Calculated properties

bare monoclinic WO3(001), ordered monolayer of the thiol C12H10S (R-SH → RS* + H*, R = biphenyl-4-yl, H* on a surface anion), 1.84 molecules per nm², 1 per cell by rev-vdW-DF2 (remark: this kind of calculation missed its lab check; such tilts were far too large; protons moved, so the layer isn't quite the equation's product) -> tilt angle of the tails relative to the surface normal 64 °
pristine (111) face of Cu2O, ordered monolayer of the thiol C11H25NS (R-SH → RS* + H*, R = 11-aminoundecyl, H* on a surface anion), 3.23 molecules per nm², 1 per cell by rev-vdW-DF2 (remark: this kind of calculation missed its lab check; such tilts were far too large; a non-stoichiometric surface may be more stable; includes a rearrangement of the surface) -> tilt angle of the tails relative to the surface normal 52 °